amorphous B0.4C0.55H0.05 (ρ = 2.449 g/cm³) | r2SCAN+rVV10 (remark: a learned potential made the glass; this method failed its lab check; its conductivities tend to be low) | AF thermal conductivity at 100 K: 0.445 W/mK | AF thermal conductivity at 150 K: 0.820 W/mK | AF thermal conductivity at 200 K: 1.18 W/mK | AF thermal conductivity at 250 K: 1.49 W/mK | AF thermal conductivity at 400 K: 2.12 W/mK | AF thermal conductivity at 500 K: 2.35 W/mK
amorphous Sb43Te37Si20 | r2SCAN+rVV10 (remark: a learned potential made the glass; this method failed its lab check; its conductivities tend to be low) | AF thermal conductivity at 100 K: 0.123 W/mK | AF thermal conductivity at 150 K: 0.128 W/mK | AF thermal conductivity at 200 K: 0.130 W/mK | AF thermal conductivity at 250 K: 0.131 W/mK | AF thermal conductivity at 400 K: 0.132 W/mK | AF thermal conductivity at 500 K: 0.132 W/mK